First-principles data

According to HSE, Ni₃Fe₃O₈ in No. 44 has a HSE06 band gap of 1.70 eV.